First-principles data

compound, space group, system, theory, remark, result
Zr₂Ni₃Cu₃, "R32, #155", -, MACE-MPA-0 (machine-learned potential), -, mean atomic volume 14.2 Å^3/atom
MgCN2, R-3m, -0.5% biaxial strain in the (11-20) plane, MACE-MPA-0 (machine-learned potential), -, strain-induced change in total energy 0.479 meV/atom; direction-averaged in-plane stress σip (positive for tension) -1.334 GPa
HfPt2Se5Te, P3m1, +0.75% biaxial strain in the (0001) plane, rVV10, -, mean atomic volume 24.2 Å^3/atom
Si₆CSn₄Ge, "P1, #1", at 2 gigapascals, DFT-HSE06, -, calculated direct band gap 0.383 eV
TiVMn₂S₈, "P1̄, #2", "ordering with P1̄ symmetry, 33% of pairs unlike", MACE-MPA-0 (machine-learned potential), doubtful: it includes the strain energy of another functional's geometry, heat of formation -0.79 eV/atom
NaAg₂AlF₆, "Fm3̄m, #225", at 3 gigapascals, DFT (LDA), -, effective mass of electrons 0.43 mₑ
TaAl₂, "Pnma, #62", -, DFT-PBEsol, -, DOS near EF (about ±0.4 eV) 0.403 states/eV per atom; structural energy difference relative to the P6422 form -216.1 meV/atom
CoPdNi2Si4, Pm, -, DFT-r2SCAN, -, DOS near EF (about ±0.2 eV) 0.246 states/eV per atom
Ta₄VWMn₂, "P4/mmm, #123", -, GAM, -, DOS near EF (about ±0.2 eV) 0.652 states/eV per atom
ilmenite-type magnesium metagermanate, "R3̄, #148", "ε_[0001] = +0.5%, uniaxial", PET-OMAD-S (machine-learned potential), -, strain-induced change in total energy 0.187 meV/atom; tension-positive uniaxial stress 1.219 GPa
Re2GaC, C2/m, -, DFT-r2SCAN, -, shortest Re nearest-neighbor distance 2.123 angstrom
Al₆N₅P, "R3, #146", -, DFT-r2SCAN, -, elastic stiffness constant C13 87.08 GPa; elastic stiffness constant C33 323.9 GPa; elastic stiffness constant C44 92.83 GPa; Poisson's ratio νH in the Hill approximation 0.252; Vickers hardness predicted by an empirical model 15.83 GPa; vL (polycrystal) 10.09 km s⁻¹